hafnium titanium vanadium nitride (HfTi4V2N7) (R3m, No. 160) by rVV10 (remark: doubtful: it includes the strain energy of another functional's geometry) -> ΔH_f -1.53 eV atom⁻¹
tantalum tungsten germanide (TaWGe2) (R-3m, No. 166) by DFT (PBEsol) (remark: doubtful: it includes the strain energy of another functional's geometry) -> ΔH_f 0.46 eV atom⁻¹
MgCuZn2O4 (Cm) by DFT (PBE) -> ΔH_f -1.45 eV atom⁻¹
tin mercury sulfide (SnHgS2) (R-3m, No. 166) by DFT-LDA -> ΔH_f -0.42 eV atom⁻¹
InB3N4 (Pmm2) by PET-MAD-S 1.6 (machine-learned potential) (remark: doubtful: it includes the strain energy of another functional's geometry) -> ΔH_f -0.17 eV atom⁻¹
cadmium chromium telluride (CdCrTe2) (Cm, No. 8) by DFT (PBEsol) (remark: not the ground state) -> ΔH_f 0.03 eV atom⁻¹
strontium calcium germanide (SrCa6Ge) (P4/mmm, No. 123) by DFT (PBEsol) -> ΔH_f -0.10 eV atom⁻¹
ScCuSTe (Pmm2) by DFT-LDA (remark: doubtful: it includes the strain energy of another functional's geometry) -> ΔH_f -1.02 eV atom⁻¹
Bi4S3Te3 (C2/m, No. 12) by DFT-LDA (remark: doubtful: it includes the strain energy of another functional's geometry) -> ΔH_f -0.24 eV atom⁻¹
YAlSe3 (Imma) by DFT (PBE) (remark: doubtful: it includes the strain energy of another functional's geometry) -> ΔH_f -1.19 eV atom⁻¹
molybdenum carbide (MoC2) (P6_222, No. 180) by DFT (PBE) -> ΔH_f 1.21 eV atom⁻¹
Cu4AlGa3O8 (P-3m1) by r2SCAN meta-GGA (remark: doubtful: it includes the strain energy of another functional's geometry) -> ΔH_f -1.68 eV atom⁻¹